First-principles data

| crystal | symmetry | method | result |
|---|---|---|---|
| Te₂Se₄ | P-1 | DFT-HSE06 | calculated bandgap 1.26 eV |
| KNaMo2O4 | P63/mmc | r2SCAN+U | bulk modulus B 109 GPa |